DFT results

Q: What does transition-state theory on r2SCAN+rVV10 give for the reaction Hf-O + H2O → Hf-OH + H-O of one molecule with one Hf-O bond in amorphous HfSiO4 (at one 2.07 Å bond picked as typical, with the attacked Hf bonded to 6 O, and the leaving O to 3 Hf at angles of 98° and 138° to the bond) (remark: not checked against measurements; a learned potential made the glass; other bonds change too; includes the molecule's move from another atom, where it may react more easily; the attacked bond doesn't fully break; no tunnelling or back reaction)?
A: The lg A at 25 °C (prefactor A in s⁻¹, incl. ZPVE contribution) is 14.6, the lg A at 400 °C (prefactor A in s⁻¹, incl. ZPVE contribution) is 13.5 and the lg A at 900 °C (prefactor A in s⁻¹, incl. ZPVE contribution) is 13.1.

Q: What does r2SCAN molecular dynamics give for the recoil ejection of C from the surface of bare WC(0001), ending in W (outward normal impulse on the carbon atom, bound to the surface via 6 tungsten neighbors and recessed 1.35 Å from the highest atom, recoil energy 12.58 eV, one trajectory in a 0.88 nm² cell at 0 K)?
A: The perpendicular kinetic energy E⊥ of C at 33.83 fs is 3.67 eV, the perpendicular kinetic energy E⊥ of C at 40.21 fs is 2.42 eV, the perpendicular kinetic energy E⊥ of C at 49.88 fs is 1.43 eV, the perpendicular kinetic energy E⊥ of C at 62.4 fs is 0.88 eV and the perpendicular kinetic energy E⊥ of C at 74.99 fs is 0.66 eV.

Task: estimate the rev-vdW-DF2 result for the reaction CHCHCHCHCH* → CHCHCCHCH* + H* on Mo(110) (remark: not checked against measurements).
Answer: energy change of the surface reaction, each species adsorbed on its own -0.44 eV

Q: What does HISS give for an N vacancy near the Si3N4/polar-GaN interfaces (6.0 Å into the GaN from interface 2, the N face, (000-1), of GaN against Si3N4, total charge +2, reaction: H in the N vacancy → the vacancy + H on a nearby anion) (remark: one path at one site in one model; not checked against measurements)?
A: The forward activation energy is 2.62 eV.

Q: What does r2SCAN+rVV10 give for polar orthorhombic (Pca21) HfO2 with La on 3.12% of the cation sites, Sc on 3.12% of the cation sites and compensating vacancies on 1.56% of the O sites (stress-free, one quasi-random Hf30LaScO63 cell)?
A: The effective coordination number of O is 3.4 and the average bond distance of O to its bonded neighbors is 2.131 Å.

Task: estimate the r2SCAN+rVV10//rev-vdW-DF2 result for the surface reaction SiI2* → SiI* + I* on the Si-terminated MnP-type RhSi(011) surface (axes b < a < c) (remark: not checked against measurements).
Answer: energy change of the surface reaction, each species adsorbed on its own 0.05 eV

Q: What does PBEsol on HSE06 geometries give for Sc_Si in diamond cubic silicon [Fd-3m] (charge 0, spin 1/2, about Cs symmetry, nucleus: Si with 3 Si at 2.32 Å and 1 Sc at 2.67 Å, with the most spin) (remark: sensitive to the k-mesh)?
A: The net spin within the atom's Voronoi cell is 0.197 electrons.

Task: estimate the r2SCAN+rVV10 result for the etch step *InF2 + HCl(g) → *InF2-Cl + H (on 1 O) (HCl splitting its H-Cl bond) on fluorine-modified bixbyite In2O3(111) with bridging fluorine at an areal density of 3.4 atoms/nm² (cell area 1.78 nm²).
Answer: final-state length of the newly formed In–Cl bond 2.41 Å

Q: What does r2SCAN + T-matrix and Boltzmann transport give for Zn_Al in B3 aluminum arsenide (q = -1, no scattering by free electrons or holes) (remark: this method missed its lab check on dopants that give free carriers; the defect's scattering is probably a little low)?
A: The lattice thermal conductivity at room temperature for a defect concentration of 1 × 10¹⁷ cm⁻³ is 100 W/(m·K), the lattice thermal conductivity at room temperature for a defect concentration of 1 × 10¹⁸ cm⁻³ is 98.5 W/(m·K), the 300 K lattice thermal conductivity at a defect density of 1E19 cm-3 is 85.4 W/(m·K), the lattice thermal conductivity at room temperature for a defect concentration of 1 × 10²⁰ cm⁻³ is 49.0 W/(m·K) and the lattice part of the thermal conductivity at room temperature with 1 × 10²¹ defects per cm³ is 20.9 W/(m·K).

Q: What does HSE06 + Boltzmann transport with a constant mean free path give for Mo3B2 [P4/mbm] (structure optimized with r2SCAN) (remark: the same calculation in r2SCAN missed its lab check)?
A: The Hall carrier concentration nH at 295 K (from the magnitude of the mean RH) is 6.05 ×10²² cm⁻³ and the Hall mobility at 295 K divided by the mean free path in nm is 1.17 cm² V⁻¹ s⁻¹.

Q: What does HSE06 ΔSCF on r2SCAN+rVV10 geometries give for a surface Ga atom (bonded to 4 O, and to F of the adsorbate; 1.1 Å below the adsorbate-free surface's top heavy atom) beside the adsorbed product of the step O-H* + WF6 → O-WF5* + HF on non-crystalline InGaZnO4 carrying 6.9 OH per nm² of surface (surface coverage 0.86 nm⁻²) (remark: its lab check passed, but had no case like this; one small patch, and a learned potential made the glass; the surface is metastable, as it has a lower form; the product may have lower forms)?
A: The binding energy offset of the gallium 2p3/2 photoemission peak from the substrate's own peak is 0.80 eV.

Q: What does DFT (r2SCAN) give for titanium disilicide (TiSi2) [Fddd] (C54 cell with b < a < c, [011] tension with full relaxation of lateral and shear stresses) (remark: not checked against measurements; in r2SCAN an instability sets in before the peak)?
A: The engineering tensile strain at peak stress is 17.5 %.

Q: What does DFT (r2SCAN) give for Sb_Ge at the 90° Shockley partial in germanium (Ge) [Fd-3m] (Burgers vector 1/6⟨112⟩, line along ⟨110⟩, glide plane (111), core structure: glide set, with the double-period reconstruction, one defect per 16.1 Å of line) (remark: this method missed its lab check in Si)?
A: The Eb to the dislocation (Eb > 0 attractive), EF − E_VBM = 0.02 eV is 0.23 eV and the Eb to the dislocation (Eb > 0 attractive), EF − E_VBM = 0.24 eV is 0.23 eV.

Task: estimate the ωB97X-D3(BJ) result for an intermediate along the Rh(CH2CHCH2)(CO)2 + SiH4 → Rh(SiH3)(CO)2 + CH3CHCH2 silylation pathway in the gas phase (singlet, of the bonds the reaction breaks or makes it has only Rh-C (old) and Rh-Si (new)).
Answer: H-C internuclear distance for the bond formed in going from reactants to products 2.65 Å and Mayer bond order (MBO) of the H–C bond created during the reaction 0.00

Q: What does r2SCAN+rVV10 give for C2H2 adsorbed on the clean NiAl(110) surface (molecularly adsorbed at 1.08 per nm²)?
A: The work function change upon adsorption is -0.38 eV.

Q: What does PBE0-D3(BJ) give for gaseous Mn(dmae)2 (dmae: 2-dimethylaminoethoxo)?
A: The Mn-O bond distance, center to ligand is 1.913 Å, the Mn-N bond distance, center to ligand is 2.313 Å, the q_IAO of the central Mn is 1.30 e and the q_Bader(Mn), central atom is 1.41 e.

Q: What does LC-ωPBE-D3(BJ)/SMD//B3LYP-D4 give for hydrolysis of the Si–N bond in the SiCN cluster model Si(CH3)(NH2)2-NHSiH3 by H2O in aqueous solution (associative mechanism, in pure water, 3 extra water molecules treated explicitly) (remark: this method missed its lab check; ωB97M-V's Si-N barriers are far below those from measured etch rates)?
A: The Gibbs free energy of activation ΔG‡ at 25 °C for the greatest climb from the reactants or any previously reached minimum is 72.9 kJ mol⁻¹ and the per-bond log10 TST rate (rate in s⁻¹) in water alone at T = 25 °C is 0.0.

Q: What does rev-vdW-DF2 give for CH3C(CH2)CH2 adsorbed on Al-terminated RuAl(100)?
A: The net Bader charge of the adsorbate is -0.87 e, the Δφ on adsorption at 1.07 nm² per adsorbate is -0.17 eV and the top harmonic vibrational frequency of the adsorbed species is 3070 cm^-1.

Task: estimate the LAK on r2SCAN geometries result for a metal with a share of the trapped electrons at an O vacancy (charge 0) in amorphous form of Ga2O3 (remark: such values missed their lab check; a learned potential made the glass; some sites include a lasting rearrangement of the glass).
Answer: absolute ⁷¹Ga C_Q (mean of 33 sites where that metal is Ga) 23.9 MHz, ⁷¹Ga QCC magnitude (C_Q), min. of 33 sites where the metal is Ga 13.0 MHz, ⁷¹Ga nuclear quadrupole coupling constant C_Q (largest absolute value, 33 sites with Ga in that position) 34.8 MHz, 1σ site-to-site scatter of the unsigned ⁷¹Ga quadrupole coupling C_Q (e²qQ/h) for 33 sites where the atom in question is Ga 6.1 MHz, size of the quadrupole coupling C_Q of ⁷¹Ga (mean over the 22 sites where it's bonded to 3 O) 25.5 MHz and size of the quadrupole coupling C_Q of ⁷¹Ga (mean over the 10 sites where it's bonded to 4 O) 21.3 MHz

Task: estimate the r2SCAN-D4//ωB97X-D3(BJ) result for the gas-phase ion-pair formation e⁻ + Co(MeCp) → Co⁺ + MeCp⁻ + e⁻ (remark: not checked against measurements).
Answer: thermochemical reaction threshold ΔE(0 K) 9.19 eV

Task: estimate the ωB97M-V//ωB97X-D3(BJ) result for gaseous Sb(SiH3) (name: (silyl)antimony).
Answer: energy of the relaxed cation relative to the cation at the neutral geometry -0.13 eV and anion relaxation energy (E_relaxed − E_neutral geometry) -0.09 eV

Q: What does r2SCAN+rVV10 give for the reaction HfCl4 → HfCl3* + Cl* at a full inhibitor layer of aniline (bound by aniline → C6H6N* + ½ H2; 2.0 per nm²), less one molecule per cell, on bare Co(0001) surface (surface cell area 1.47 nm²) (remark: not checked against measurements)?
A: The energy change of reaction from isolated reactants to adsorbed products is -2.45 eV.

Task: estimate the ωB97M-V/SMD//B3LYP-D4 result for the oxidative attack of H2O2 on the Ge–Si bond of the GeH(GeH3)(SiH3)–SiH3 cluster model of SiGe in water (extra explicit H2O: 3, etchant: 1 mol/L, reaction type: multistep oxidation) (remark: this method missed its lab check; ωB97M-V's barriers for Ge and SiGe are far above those from measured etch rates).
Answer: gas-phase electronic energy term in the Gibbs free energy barrier ΔG‡ at 25 °C 65.0 kJ mol⁻¹, continuum solvation term of the activation Gibbs energy ΔG‡ at 25 °C 22.0 kJ mol⁻¹, ΔZPE term of the free-energy barrier ΔG‡ at 25 °C -5.7 kJ mol⁻¹, thermal correction to ΔH‡ at 25 °C (ZPE not included) 1.2 kJ mol⁻¹ and entropy correction (-TΔS) to the Gibbs activation energy at 25 °C 46.8 kJ mol⁻¹

Q: What does ωB97M-V//ωB97X-D3(BJ) give for the gas-phase dissociative ionization e⁻ + TeMe(SH) → TeMe⁺ + SH + 2 e⁻ (remark: not checked against measurements)?
A: The thermochemical reaction threshold ΔE(0 K) is 10.54 eV.

Q: What does HSE06 on r2SCAN+rVV10 geometries give for the 180° ferroelectric domain wall parallel to (010) in the polar orthorhombic (Pca2_1) phase of ZrO2 (with the tetragonal pattern reversed and the polar layers in register, which is locally Pbca, strained across the polar axis by +1.5% along a and 0% along b) (remark: not checked against measurements)?
A: The DW energy is 22.9 mJ/m² and the energy barrier for collective wall migration by one step (O remains in its cation tetrahedron) is 506.7 mJ/m².

Task: estimate the binary-encounter-Bethe (BEB) theory on Hartree-Fock orbitals with an ωB97M-V threshold result for gaseous IrOCl (name: chlorooxoiridium) (remark: not checked against measurements; Hartree-Fock's electronic state may differ from DFT's).
Answer: peak total electron-impact ionisation cross-section 8.83 Å² and electron energy at which the ionization cross section peaks 83 eV

Task: estimate the ωB97M-V/SMD//B3LYP-D4 result for the first transition state (TS1) for breaking the Si-N bond of the Si3N4 model cluster Si(NHSiH3)3-NH2 with H2PO4⁻(aq) (3 further explicit waters, etchant at 1 mol/L, associative path; at this point: Si-O forms).
Answer: Si–N(leaving group) Wiberg bond index 0.55, intrinsic atomic orbital partial charge on the central silicon atom 1.72 e, intrinsic atomic orbital (IAO) charge of the departing nitrogen -0.78 e and forming-bond Si–O Wiberg index 0.21

Task: estimate the DFT (r2SCAN) result for InAs (F-43m) with Si on 3.7% of the As sites (6.6×10²⁰ cm⁻³) (periodic array of neutral dopants, at the undoped r2SCAN+rVV10 lattice, no spin-orbit coupling) (remark: the same calculation in HSE06 missed its lab check).
Answer: Burstein–Moss shift of the undoped host at the same hole concentration in the rigid-band approximation 0.431 eV, hole optical mass from rigid-band filling of the pure host to the same carrier concentration 0.478 m_e and unscreened intraband plasma energy ħω_p of the dopant-free host with the Fermi level rigidly shifted to the same hole density 1.38 eV

Q: What does scalar-relativistic r2SCAN give for an isolated Ru⁰–Os⁰ atom pair (lowest-energy state found, with respect to the isolated atoms) (remark: not checked against measurements; lacks spin-orbit coupling, which matters here)?
A: The interaction energy at a separation of 1.8 Å is -1.356 eV and the interaction energy at a separation of 2 Å is -3.144 eV.

Task: estimate the hybrid DFT (HSE06) result for Sn on Pb's site in Pb2ZrTiO6 [R3m] (on the 3a site with 9 O neighbours at a mean 2.77 Å).
Answer: most positive stable charge 2 e and minimum stable charge state 0.00 e

Task: estimate the RPBE//rev-vdW-DF2 result for CHC on Rh(211) (supercell area of 1.07 nm²).
Answer: E_form per adsorbate (mean, 0.9 nm⁻², reference states CH4(g), H2(g)) 2.27 eV, E_form per adsorbate (mean, 2.8 nm⁻², reference states CH4(g), H2(g)) 2.32 eV, E_form per adsorbate (mean, 3.7 nm⁻², reference states CH4(g), H2(g)) 2.53 eV, E_form per adsorbate (mean, 4.7 nm⁻², reference states CH4(g), H2(g)) 2.71 eV, E_form per adsorbate (mean, 5.6 nm⁻², reference states CH4(g), H2(g)) 2.83 eV and E_form per adsorbate (mean, 6.6 nm⁻², reference states CH4(g), H2(g)) 3.00 eV

Task: estimate the HSE06 on r2SCAN geometries result for a Ga atom (neighbours O at 1.85, 1.85 and 1.95 Å; nearest metal Ga at 3.12 Å; 1.79 Å from the defect) with the most spin in its sphere at an O vacancy (charge +1; the missing O was bonded to 2 Ga and 1 Zn; nearest metals Ga at 1.8 Å, Zn at 2.4 Å, Ga at 3.0 Å, Ga at 3.1 Å and Ga at 3.2 Å) in non-crystalline Ga-Zn oxide of metal composition Ga:Zn = 2:1 (remark: a learned potential made the glass; this form is never the stable one in HSE06).
Answer: s-orbital spin population in the atom's PAW sphere 0.178 electrons, spin-up minus spin-down p occupancy of the atom's PAW sphere 0.135 electrons and d-orbital spin population in the atom's PAW sphere 0.004 electrons